First-principles data

With DFT (r2SCAN), we obtain for CdGa4Bi4Te [R3m] (under biaxial strain of +1.5% in the (11-20) plane) (remark: without LO-TO splitting) a highest optical phonon frequency at Γ of 185 cm-1.
Calculations on TaVMn [Imma] with DFT-PBEsol (remark: without LO-TO splitting) yield a highest optical phonon frequency at Γ of 416 cm-1.